Simulation summary

Q: What does vdW-DF-cx give for K4Cu4Se3S [Imm2] (remark: doubtful: it includes the strain energy of another functional's geometry)?
A: The mixing energy relative to KCuSe and KCuS in the P63/mmc structure is 4.392 meV/atom.

Q: What does DFT-LDA give for CuInSn [P42/mmc]?
A: The wavenumber of the lowest-lying optical phonon at the Brillouin zone centre (negative if imaginary) is 69.31 1/cm.

Task: estimate the DFT (PBEsol) result for GeLi2S4Zn [I-42m].
Answer: Hill-averaged shear modulus G_H 20.52 GPa, Hill Young's modulus E_H 53.95 GPa, elastic tensor component C11 70.41 GPa, elastic tensor component C12 49.69 GPa and elastic tensor component C13 34.03 GPa

Task: estimate the HSE03+SOC result for NbSiTa2 [Ama2] ((010) biaxial strain, ε_∥ = +1%, ε_⊥ = 0).
Answer: density of electronic states g(E) within roughly 0.2 eV on either side of the Fermi level 0.870 states/eV per atom, strain energy 4.492 meV/atom and ⟨σ_∥⟩ (tension positive) 4.309 GPa